When a 2D sheet of monoclinic HfZrS$_{3}$Se (Cm) (2 layers) is calculated with HSE06@PBE, the electron affinity (EA) is 4.84 eV.

We ran r²SCAN on the (100) surface of LuOs2Si2 (I4/mmm) (8.2 Å film) (remark: doubtful: it includes the strain energy of another functional's geometry) and found that its specific surface energy is 2.61 J/m2.

We ran GGA-PBEsol on the (0 0 1) facet of pyrite-type nickel disulfide (8.3 Å film) and found that its WF is 4.88 eV.

We ran GGA-PBEsol on rhombohedral PbSnTe$_{2}$ (R-3m) and found that its heat of formation is -0.33 eV/atom.

We ran GGA-PBE on monoclinic MgBeO$_{2}$ (Cm) and found that its longitudinal wave speed c$_{L}$ in a polycrystal is 8.911 km s⁻¹, its aggregate shear-wave velocity V$_{S}$ is 4.616 km s⁻¹ and its elastic Debye temperature θ$_{D}$ is 727.7 K.

We ran LDA on tetragonal ordered MgSe$_{0.5}$S$_{0.5}$ (P4/mmm) and found that its ΔH$_{mix}$ relative to MgS (Fm-3m) and MgSe (Fm-3m) is 21.85 meV/atom.

We ran GGA-PBEsol on InGaPAs (P3m1) (remark: doubtful: it includes the strain energy of another functional's geometry) and found that its heat of formation is -0.24 eV/atom.

When B substituting for C in Hf2CH (R-3m) (1 in 7) is calculated with GGA-PBE, the density of electronic states g(E) within roughly 0.4 eV on either side of the Fermi level is 0.454 states/eV per atom.

When the (0001) facet of hcp lutetium (13.4 Å film) is calculated with GGA-PBE (remark: doubtful: the cell isn't fully relaxed), the specific surface energy is 1.25 J/m2.

When a 2D sheet of rhombohedral Hf$_{3}$S$_{5}$Se (R3) (1 layer) is calculated with LDA, the E$_{vac}$ − E$_{VBM}$ is 6.36 eV.

When the (001) surface of InBi (P4/nmm) (15.0 Å film) is calculated with GGA-PBE (remark: doubtful), the density of electronic states g(E) within roughly 0.2 eV on either side of the Fermi level is 0.337 states/eV per atom.

When neutral tantalum on the niobium site in hexagonal ordered Ta$_{0.5}$Nb$_{0.5}$N (P-6m2) (36-atom cell, from the pure elements) is calculated with MACE-MPA-0 (machine-learned potential), the ΔE$_{f}$ is -0.06 eV.

We ran PET-OMat-S+D3(BJ) (machine-learned potential) on a neutral missing silicon atom (site 4 of 4) in rhombohedral PbSi$_{4}$C$_{5}$ (R3m) (30-atom cell, from the pure elements) and found that its ΔE$_{f}$ is 7.30 eV.

We ran GGA-PBE on Ta substituting for Mo in a sheet of SnMoS4 (16.7% Ta) and found that its WF is 5.92 eV.

We ran r²SCAN on cubic CaZn$_{3}$F$_{8}$ (Pm-3m) (remark: doubtful: the cell and its end members may not have kept one structure) and found that its ΔH$_{mix}$ relative to CaF$_{2}$ (Fm-3m) and ZnF$_{2}$ (Fm-3m) is 32.91 meV/atom.

When a phosphorus-for-sulfur substitution (site 4 of 4) in hexagonal Mo$_{3}$NbS$_{8}$ (P-6m2) (4.17% P) is calculated with r²SCAN+D3(BJ)-ATM (remark: doubtful), the density of electronic states g(E) within roughly 0.4 eV on either side of the Fermi level is 0.261 states/eV per atom.